First-principles data

We ran r2SCAN+rVV10 on ordered SrTe₀.₂Se₀.₈ (I4/m) and found that its rms displacement along one axis at 0 K (Sr) is 0.044 Å, its rms displacement along one axis at 0 K (Te) is 0.039 Å and its rms displacement along one axis at 0 K (Se) is 0.045 Å.